DFT results

PBE+D3 gives the MgZn$_3$S$_3$Se(010) surface (No. 8) (thickness t = 7.8 Å) (remark: doubtful: it includes the strain energy of another functional's geometry) a surface energy per unit area of 0.6 J/m².
PBE+D4 gives the Cd$_3$F$_2$Br$_4$(100) surface (No. 139) (thickness t = 8.1 Å) (remark: doubtful: it includes the strain energy of another functional's geometry) a surface energy per unit area of 0.2 J/m².
SCAN gives the rock-salt lithium bromide(001) surface (No. 225) (thickness t = 13.5 Å) (remark: doubtful: it includes the strain energy of another functional's geometry) a surface energy per unit area of 0.2 J/m².
DFT-PBEsol predicts that the Mn$_3$Ge(111) surface (No. 221) (thickness t = 8.3 Å) has a surface energy per unit area of 2.1 J/m².
SevenNet-0 (machine-learned potential) gives the L21 Ni$_2$MgSn(110) surface (thickness t = 10.8 Å) a surface energy per unit area of 0.8 J/m².
DFT-PBEsol predicts that the KInS$_2$(11$\bar{2}$0) surface (No. 166) (thickness t = 5.8 Å) has a surface energy per unit area of 0.4 J/m².
DFT-PBE predicts that the trigonal tellurium(10$\bar{1}$1) surface (thickness t = 5.3 Å) (remark: doubtful: it includes the strain energy of another functional's geometry) has a surface energy per unit area of 0.3 J/m².
CHGNet 0.3.0 (machine-learned potential) gives the (110) surface of InN (F-43m) (5.3 Å film) a surface energy per unit area of 0.7 J/m².
DFT-PBEsol predicts that the (11-20) surface of CuTiO2 (R-3m) (4.4 Å film) has a surface energy per unit area of 1.2 J/m².
DFT-PBE predicts that the (110) surface of SrCu2N2 (P2/m) (10.0 Å film) has a surface energy per unit area of 0.1 J/m².
PBE+D3 gives the CaZn$_2$As$_2$(11$\bar{2}$0) surface (No. 164) (thickness t = 6.3 Å) (remark: doubtful: it includes the strain energy of another functional's geometry) a surface energy per unit area of 0.9 J/m².
SevenNet-l3i5 (machine-learned potential) predicts that the GeSc$_2$SeTe$_3$(100) surface (No. 44) (thickness t = 5.8 Å) has a surface energy per unit area of 0.1 J/m².
MEAM (force field) predicts that the PtNi$_5$(100) surface (No. 65) (thickness t = 3.6 Å) has a surface energy per unit area of 1.9 J/m².
DFT-PBE gives the Mo$_2$Pt$_3$Pd(110) surface (No. 25) (thickness t = 9.0 Å) (remark: doubtful: it includes the strain energy of another functional's geometry) a surface energy per unit area of 2.0 J/m².
MACE-MPA-0 (machine-learned potential) gives the (001) facet of stishovite (silica) (thickness t = 4.0 Å) a surface energy per unit area of 2.7 J/m². As measured, SiO2 (phase not stated) has a mean surface energy of 0.307 J/m² (silica).
PET-OMat-S (machine-learned potential) predicts that the bcc iron(111) surface (No. 229) (thickness t = 7.2 Å) has a surface energy per unit area of 2.8 J/m². Measurements on Fe (δ, Im-3m) find a mean surface energy of 2.08 J/m² (polycrystal).